LAK gives a Hf_Ti center in rock-salt TiN (1 in 16) (remark: doubtful: it includes the strain energy of another functional's geometry) an energy of substitution of 0.09 eV.
r2SCAN meta-GGA gives monoclinic CaMgMn3O8 (Cm) a mass per unit volume of 4.223 g/cc, a nearest-neighbor distance averaged over all atoms of 1.917 angstrom, a lattice parameter a of 10.52 angstrom, a cell length b of 5.781 angstrom, a unit-cell edge length c of 4.888 angstrom and a ∠(a, c) of the conventional cell of 109.1 degrees.
MS2 gives Ga substituting for Si (site 4 of 13) in Ge3Si13 (P1) (1 in 26) (remark: doubtful: it includes the strain energy of another functional's geometry) an energy of substitution of 0.86 eV.
DFT (PBEsol) gives monoclinic MgZnV2F10 (C2) a magnetic moment per atom of 0.29 μ_B/atom.
DFT (PBE) gives monoclinic Ge5Si4C3 (Cm) a volume of 16.3 A^3/atom.
PET-OMat-S+D3(BJ) (machine-learned potential) predicts that SeS5 (C2) (remark: doubtful: the cell and its end members may not have kept one structure) has a mixing enthalpy (reference states: Se and S, both in space group P3221) of 14.15 meV per atom.
r2SCAN+rVV10 predicts that a two-dimensional (2D) nanosheet of orthorhombic Au2SO4 (Fddd) (1 layer) has a conduction band minimum below the vacuum level of 3.89 eV.
DFT-LDA gives hexagonal InBi(11-20) surface (P63/mmc) (8.7 Å film) (remark: doubtful: it includes the strain energy of another functional's geometry) an E_surf of 0.52 J/m^2.